Computed values

crystal & symmetry & functional & ΔEf [eV per atom] \\
\hline
rhombohedral SrRuPb₂O₆ & R3̄, rhombohedral & OFR2 & -1.51 \\